First-principles data

formula, system, functional, remark, harmonic wavenumber (intensity-weighted mean) [cm-1]
low-cristobalite SiO2(101) (single-silanol coverage: 4.9 nm⁻²), "band of the Si-O stretch of OH bonded to Si (mixed with the rock of CH3 bonded to C; motion of the slab's own bonds; the higher in wavenumber of 2 such; 2 modes per cell) at the reacting site after the step O-SiMe3* + ZnEt2 → O-ZnEt* + SiMe3Et (earlier: SiMe3(NMe2) binds at O-H and loses NMe2 as HNMe2), 1.6 nm² cell", PBEsol, such values missed their lab check in r2SCAN+rVV10; the product may have lower forms, 915